Calculations on the band of the bend of OH bonded to Hf and Si (one mode per cell) at the reacting site before the step O-HfCl3* + Me2NNH2 → O-HfCl2(NHNMe2)* + HCl (earlier: HfCl4 binds at O-H and loses Cl as HCl) on (101)-oriented alpha-cristobalite SiO$_{2}$ with 4.9 Q3 Si-OH surface sites per nm² (1.6 nm² supercell) with rev-vdW-DF2 (remark: such values missed their lab check in r2SCAN+rVV10) yield a harmonic wavenumber of 1124 cm-1.